Computed values

rev-vdW-DF2 predicts that the reaction Ru(dmpd)* + O* → Ru(CH3C(CH2)CHC(CH2)CH2)* + OH* on Ru(10-15) (dmpd: 2,4-dimethylpentadienyl) (remark: this method puts whole depositions too far uphill) has a reaction energy with each species adsorbed separately of 0.20 eV. rev-vdW-DF2//r2SCAN+rVV10 gives the reaction Mo(cht)(CO)3 → Mo(cht)(CO)2* + CO (Mo(cht)(CO)3 = tricarbonyl(cycloheptatriene)molybdenum) at a full inhibitor layer of (dimethylamino)trimethylsilane (bound by SiMe3(NMe2) + H* → SiC3H9* + C2H7N; 2.8 per nm²) on OH-terminated amorphous SiO₂ (4.1 OH nm⁻²) (1.45 nm² periodic slab model) (remark: not checked against measurements; one patch of a glass that a learned potential made; the slab has a lower form) a reaction energy to the fully separated products, referenced to the separated reactants of 1.90 eV. HSE06-D3(BJ)//r2SCAN+rVV10 gives the ligand transfer O* + BF3 → O-BF2* + F*, which hands F to a top Hf atom (originally bonded to 6 O) on bare monoclinic HfO2(-111) (1.31 nm² cell) (remark: not checked against measurements; the ligand ends on another atom) a minimum ΔE_rxn over the sites sampled (separated reactants → product) of -2.18 eV. r2SCAN+rVV10 predicts that the etch step *MoCl3 + *Cl → MoCl4(g) (the Mo is an adatom, and takes Cl from the terrace) on Mo(110) + 5.4 Cl nm⁻² (terrace) (in-plane supercell area: 1.12 nm2) (remark: not checked against measurements) has a reaction energy to the adsorbed product in its lowest form found of -0.77 eV. r2SCAN+rVV10 gives the etch step (*Ge)GeF3 + HF(g) → *GeH + GeF4(g) (HF breaking the last Ge-Ge back bond; once the site has reacted with 2 F2) on F/Ge(100)-(2×1) with F-Ge-Ge-F dimers (lateral cell size: 1.28 nm²) (remark: not checked against measurements; may include the relief of strain in an etched pit; the by-product is still bonded) a ΔE_rxn from isolated reactants to adsorbed products (before desorption) of 0.16 eV and a desorption energy E_des of the volatile product of 0.31 eV. optB88-vdW//rev-vdW-DF2 predicts that Rh(CO)₂(a) → Rh(CO)(a) + CO(a) on the rhodium (211) surface (remark: this method puts whole depositions too far uphill) has a reaction energy with each species adsorbed separately of -0.12 eV. RPBE//rev-vdW-DF2 gives the surface dissociation step SiCl₂I* + * → SiCl₂* + I* on Ni/Si-terminated NiSi(111) (remark: not checked against measurements) a reaction energy with each species adsorbed separately of -0.73 eV. rev-vdW-DF2//r2SCAN+rVV10 predicts that the reaction MoO2Cl2 → MoO2Cl* + Cl* at a full inhibitor layer of aniline (bound by aniline → C6H6N* + H*; 4.5 per nm²) on clean TiSi₂(001) with the C54 structure (1.57 nm² periodic slab model) (remark: not checked against measurements; other bonds change too; the slab has a lower form) has a ΔE, separated reactants → adsorbed products of -0.72 eV. optB88-vdW//rev-vdW-DF2 predicts that PF₂(ads) → PF(ads) + F(ads) on Si-terminated tetragonal MoSi₂(112) (remark: not checked against measurements) has a reaction energy with each species adsorbed separately of -1.42 eV. r2SCAN+rVV10//rev-vdW-DF2 gives Ti(NH₃)Cl₂* dissociation into TiCl₂* and NH₃* on the N/Ti-terminated TiN(100) surface (remark: this method puts whole depositions too far uphill) a reaction energy with each species adsorbed separately of 0.05 eV. optB88-vdW//rev-vdW-DF2 gives H₂* → 2 H* on CO-precovered Ir(111) (5.8 CO/nm²) (periodic surface cell of 1.03 square nanometres) (remark: not checked against measurements) a reaction energy with each species adsorbed separately of -0.66 eV. HSE06-D3(BJ)//r2SCAN+rVV10 gives the reaction SiH2* → SiH* + H* (decomposition of an adsorbed fragment; the group's H moves to a surface Si atom that is bonded to its site) bridging neighbouring atoms of two dimers in one row (Si and Si) on otherwise clean Si(001)-2×1 with one P atom substituted at the nearest equivalent top-layer site that is not bonded to the site (2.36 nm² simulation cell) (remark: not checked against measurements; a structure isn't fully relaxed) an E_rxn of 0.14 eV. r2SCAN+rVV10//rev-vdW-DF2 predicts that dissociation of adsorbed CH₃NH into CH₃N* and H* on Si-terminated Mo₃Si(110) (remark: not checked against measurements) has a reaction energy with each species adsorbed separately of 0.39 eV. optB88-vdW//r2SCAN+rVV10 predicts that the reaction N-H* + Hf(NO3)4 → N-Hf(NO3)3* + HNO3 at a full inhibitor layer of acetylacetone (enol) (bound by Hacac + NH2* → C5H7O2* + NH3; 3.4 per nm²), less one molecule per cell, on NH₂/NH-terminated amorphous Si₃N₄ (4.3 NH₂/nm², 4.3 NH/nm²) (1.16 nm² periodic slab model) (remark: not checked against measurements; its edge-sharing tetrahedra may be unusually reactive; one patch of a glass that a learned potential made; the slab has a lower form) has a reaction energy to the fully separated products, referenced to the separated reactants of 0.55 eV. optB88-vdW//rev-vdW-DF2 predicts that the reaction CH3CH(CH3)NCHCH3* → CH3CH(CH3)NCCH3* + H* on Al/Ni-terminated NiAl(110) (remark: not checked against measurements) has a reaction energy with each species adsorbed separately of -0.07 eV. optB88-vdW//rev-vdW-DF2 gives the reaction Ta((CH3)3CN)(NH)* → Ta((CH3)3CNH)N* on N-terminated ε-TaN(10-11) (remark: this method puts whole depositions too far uphill) a reaction energy with each species adsorbed separately of 0.16 eV.